DFT results

otherwise H-terminated Si(111), reaction Cl* + H* → HCl(g) (recombinative desorption) at two neighbouring top atoms (Si-Cl and Ge-H), 1.15 nm² cell by transition-state theory on HSE06-D3(BJ)//r²SCAN+rVV10 (remark: r2SCAN+rVV10 missed its lab check on barriers; a state with two lone dangling bonds may have a lower, spin-polarized form; the products lie above the transition state; the saddle may be that of another motion) → common logarithm of the reaction rate constant over the barrier (s⁻¹) at T = 400 °C -5.7, common logarithm of the reaction rate constant over the barrier (s⁻¹) at T = 600 °C -1.1, common logarithm of the reaction rate constant over the barrier (s⁻¹) at T = 800 °C 1.8, common logarithm of the reaction rate constant over the barrier (s⁻¹) at T = 1000 °C 3.8
LaF3(0001), ligand transfer F* + Al(CH3)3 → CH3* + AlF(CH3)2, which hands CH3 to a top La atom (originally bonded to 9 F), 1.33 nm² cell by rev-vdW-DF2//r²SCAN+rVV10 (remark: r2SCAN+rVV10 missed its lab check on barriers; a higher saddle may lie on the way; a lower path may exist) → E(TS) − E(adsorbed state) 1.54 eV, energy of the TS referenced to the separated reactants 0.31 eV, ETS − E_products(ads) 0.38 eV
clean W(110) single-crystal surface, ordered monolayer of the thiol C11H24S (R-SH → RS* + ½ H2, R = undecyl), 4.72 molecules per nm², 1 per cell by optB88-vdW on rev-vdW-DF2 geometries (remark: this kind of calculation missed its lab check; such changes were mostly too negative; noisy by about 0.05 eV) → work function difference (coated minus uncoated) -2.01 eV
dried amorphous SiO2, with strained, exposed Si and 1.4 free OH per nm², N atom (bonded to 2 N) of intact adsorbed benzotriazole, coverage 0.69 per nm² by r²SCAN on r²SCAN+rVV10 geometries (remark: one small patch, and a learned potential made the glass; the surface is metastable, as it has a lower form) → ground-state Bader charge of N 0.02 e
gaseous SnMe3(tBu), name: (tert-butyl)trimethyltin by ωB97M-V//ωB97X-D3(BJ) (remark: not checked against measurements) → VIE 8.51 eV, IE_ad 7.58 eV
YNi3Ga2 (space group P6/mmm), r2SCAN structure by LAK + Boltzmann transport with a constant relaxation time (remark: the same calculation in r2SCAN missed its lab check on Hall coefficients for a constant mean free path; the mean Hall coefficient's sign depends on the scattering that is assumed; so anisotropic that a polycrystal's value can lie far from the mean) → low-field ordinary Hall constant at 295 K for a field applied along the a direction (positive if hole-like) 0.015 ×10⁻¹⁰ m³/C, low-field ordinary RH (295 K, H ∥ c) -1.09 ×10⁻¹⁰ m³/C, directionally averaged low-field Hall coefficient R0 at T = 295 K -0.352 ×10⁻¹⁰ m³/C
SiMe3(NMe2) adsorbed on hydroxylated monoclinic ZrO2(-111), with 4.5 bridging OH per nm², coverage 0.75 per nm², intact by rev-vdW-DF2//r²SCAN+rVV10 (remark: not checked against measurements; a bond of the surface opens) → adsorption energy, defined as E(adsorbate/surface) − E(surface) − E(free adsorbate) -0.76 eV
ruthenium monoaluminide (RuAl) (space group Pm-3m), isolated [111] wire in vacuum, 0.81 nm in diameter,, 20 atoms per repeat, as Al10Ru10 by r2SCAN (remark: this method missed its lab check on elements' work functions; magnetic here, unlike the bulk, perhaps spuriously) → work function Φ 4.40 eV